First-principles data

## trigonal Bi4MnS7 [P-3m1]
r2SCAN+rVV10 results
calculated band gap: 0.95 eV

## CdZnAs4 [P21/c]
HSE06 results
calculated band gap: 0.51 eV

## rhombohedral ScGa(BO3)2 [R-3]
G0W0 with spin-orbit coupling results
calculated band gap: 7.82 eV

## orthorhombic lanthanum tantalum oxynitride (LaTaON2) [Pna2_1]
HSE06 results
calculated band gap: 2.07 eV
expt.: LaTaON2 (perovskite): optical gap = 2.0 eV (powder, from absorption onset wavelength, diffuse reflectance)